{"compound": "tetragonal FePd3", "space_group": "#139", "method": "BLYP", "theoretical band gap [eV]": 0.00, "experiment": "FePd3 (Pm-3m): band gap 0 eV (a metal, no gap)"}
{"compound": "Hf4Ir3Cu", "space_group": "I4/mmm", "method": "MACE-MPA-0 (machine-learned potential)", "shear modulus (Hill average) [GPa]": 41.14, "Young's modulus (Hill average) [GPa]": 113.7, "elastic constant C11 [GPa]": 236.7, "elastic constant C12 [GPa]": 99.89, "elastic constant C13 [GPa]": 147.0, "elastic constant C33 [GPa]": 184.4}
{"compound": "tetragonal Ba2CaReO6", "space_group": "#87", "method": "optB88-vdW", "theoretical band gap [eV]": 0.00}
{"compound": "L12 ScGa3", "space_group": "#221", "system": "Sn substitutional on Ga, 1 in 24", "method": "HSE06", "substitution energy [eV]": 0.66}
{"compound": "TmPtP", "space_group": "P-6m2", "system": "(11-20) surface, 4.1 Å film", "method": "PBEsol", "magnetic moment [μB per atom]": 0.50}
{"compound": "trigonal GeBi2Sb2Te7", "space_group": "#164", "system": "neutral native Te interstitial, 36-atom cell, from the pure elements", "method": "PET-OMat-S (machine-learned potential)", "remark": "doubtful: it includes the strain energy of another functional's geometry", "formation energy [eV]": 1.70}
{"compound": "tetragonal ordered Sn0.5Ge0.25Si0.25", "space_group": "#122", "system": "neutral Si on the Ge site, 32-atom cell, from the pure elements", "method": "LAK", "remark": "doubtful: it includes the strain energy of another functional's geometry", "formation energy [eV]": 0.23}
{"compound": "triclinic AuCoF6", "space_group": "#2", "system": "isolated sheet, 3 layers", "method": "r2SCAN", "ionization energy [eV]": 8.69}
{"compound": "tetragonal TiTa2NbC4", "space_group": "#119", "method": "PET-OMat-S (machine-learned potential)", "lowest optical phonon at the zone centre (negative if imaginary) [cm⁻¹]": 139.3}
{"compound": "rhombohedral K3YCl6", "space_group": "#148", "method": "PBEsol", "bulk modulus [GPa]": 16}
{"compound": "trigonal GaAl3N3Sb", "space_group": "#156", "system": "isolated sheet, 1 layer", "method": "r2SCAN+rVV10", "remark": "doubtful", "cleavage energy [J/m²]": 0.56}
{"compound": "monoclinic In3Ga3PAs5", "space_group": "#8", "method": "SCAN0", "theoretical widest gap near the Fermi level [eV]": 1.736, "theoretical gap between filled and empty levels [eV]": 1.736}
{"compound": "trigonal silicon carbide (SiC)", "space_group": "#156", "system": "Co substitutional on Si (site 4 of 5), 1 in 20", "method": "PBEsol", "remark": "doubtful", "substitution energy [eV]": 3.78}
{"compound": "monoclinic Y2Co2Sn", "space_group": "#10", "method": "PBEsol+DMFT", "largest lasting moment of a d shell in the paramagnet [μB]": 0.450, "largest instantaneous moment of a d shell [μB]": 1.484, "mass enhancement of the quasiparticles": 1.608}
{"compound": "tetragonal La2Ir3CoSi4", "space_group": "#115", "system": "neutral Si monovacancy (next to 2 Co, 2 Ir and 1 Si), 30-atom cell, from the pure elements", "method": "r2SCAN", "formation energy [eV]": 3.36}
{"compound": "trigonal In2GaNSb2(11-20) surface", "space_group": "#156", "system": "8.2 Å film", "method": "r2SCAN+D3(BJ)+SOC", "remark": "doubtful: it includes the strain energy of another functional's geometry", "surface energy [J/m²]": 0.32}